{"formula": "ordered Al0.6In0.4As0.6Sb0.4", "sg": "#8", "xc": "DFT (PBEsol)", "density [g/cm³]": 4.732, "mean distance to the nearest neighbour [Å]": 2.540, "lattice constant a [Å]": 14.12, "lattice constant b [Å]": 4.273, "lattice constant c [Å]": 10.41, "β of the conventional cell [°]": 119.5}
{"formula": "Pt3Au", "sg": "Pm-3m", "xc": "DFT (PBEsol)", "density [g/cm³]": 20.99, "mean distance to the nearest neighbour [Å]": 2.797, "lattice constant a [Å]": 3.955, "mean distance from Pt to its 12 nearest neighbours [Å]": 2.797, "mean distance from Au to its 12 nearest neighbours [Å]": 2.797}
{"formula": "Tl2BiAsCl8", "sg": "Immm", "xc": "DFT (PBEsol)", "density [g/cm³]": 4.266, "mean distance to the nearest neighbour [Å]": 2.624, "lattice constant a [Å]": 7.903, "lattice constant b [Å]": 9.717, "lattice constant c [Å]": 9.895, "mean distance from Bi to its 6 nearest neighbours [Å]": 2.726}
{"formula": "ordered Zr0.5Ti1.5SO3", "sg": "#12", "xc": "DFT (PBE)", "density [g/cm³]": 4.163, "mean distance to the nearest neighbour [Å]": 2.042, "lattice constant a [Å]": 7.725, "lattice constant b [Å]": 6.588, "lattice constant c [Å]": 6.191, "β of the conventional cell [°]": 90.28}
{"formula": "ordered Ba0.5Sr0.5TiO3", "sg": "#225", "xc": "DFT (PBEsol)", "density [g/cm³]": 5.646, "mean distance to the nearest neighbour [Å]": 2.135, "lattice constant a [Å]": 7.885, "mean distance from Sr to its 12 nearest neighbours [Å]": 2.788, "mean distance from Ba to its 12 nearest neighbours [Å]": 2.788}
{"formula": "B2SbP", "sg": "#115", "xc": "DFT (PBE)", "density [g/cm³]": 4.887, "mean distance to the nearest neighbour [Å]": 2.081, "mean distance from P to its 4 nearest neighbours [Å]": 2.030, "mean distance from Sb to its 4 nearest neighbours [Å]": 2.233}
{"formula": "ordered Sn0.5Ge0.5PbSeS", "sg": "#6", "xc": "DFT (PBEsol)", "density [g/cm³]": 6.722, "mean distance to the nearest neighbour [Å]": 2.678, "lattice constant a [Å]": 4.133, "lattice constant b [Å]": 8.244, "lattice constant c [Å]": 6.002, "β of the conventional cell [°]": 90.08}
{"formula": "YFeNiPt3", "sg": "P-6m2", "xc": "DFT (PBEsol)", "density [g/cm³]": 13.47, "mean distance to the nearest neighbour [Å]": 2.613, "lattice constant a [Å]": 5.272, "lattice constant c [Å]": 4.038, "mean distance from Ni to its 6 nearest neighbours [Å]": 2.525, "mean distance from Pt to its 6 nearest neighbours [Å]": 2.561}